compound  case  method  remark  result
non-crystalline Ga2O3  O atom (bonded to 3 Ga at 1.87 to 2.02 Å), defect-free, melt-quenched sample 6  LAK on r²SCAN geometries  such values missed their lab check; a learned potential made the glass  ¹⁷O quadrupole coupling constant (C_Q) 4.06 MHz
amorphous In-Zn oxide (In:Zn = 5:1)  O atom (bonded to 4 In; 3.41 Å from the defect) at interstitial H (charge -1; as a hydroxyl; nearest metals In at 2.6 Å, In at 2.8 Å, In at 2.8 Å, In at 2.8 Å and In at 2.8 Å)  DFT (r2SCAN)  such values missed their lab check; a learned potential made the glass; it may ionize in a larger cell; metals trap two of the electrons, and in HSE06 such forms are almost never as stable as charge +1; includes a lasting rearrangement of the glass  ¹⁷O quadrupole coupling constant (C_Q) 1.41 MHz; quadrupolar asymmetry parameter η_Q 0.49
elementary step CH3CH(CH3)OH* → CH3C(CH3)OH* + H* on Mo(110) precovered with 2.3 cyclopentadienyl groups per nm²  slab area 1.75 × 10⁻¹⁴ cm² per cell  rev-vdW-DF2  this method missed its lab check on clean surfaces' barriers  activation energy (E_a) relative to the adsorbed reactant state 0.94 eV
amorphous In-Ga-O with In:Ga = 1:5  O atom (of a hydroxyl; neighbours Ga at 2.19 Å (which has 6 O), In at 2.25 Å (5 O), In at 2.31 Å (6 O); H at 0.971 Å; 0.97 Å from the defect) at interstitial H (charge +1; as a hydroxyl; nearest metals Ga at 2.5 Å, In at 2.6 Å, Ga at 2.6 Å, In at 2.6 Å and Ga at 2.7 Å)  DFT (r2SCAN)  such values missed their lab check; a learned potential made the glass  ¹⁷O quadrupole coupling constant (C_Q) -6.16 MHz; quadrupolar asymmetry parameter η_Q 0.38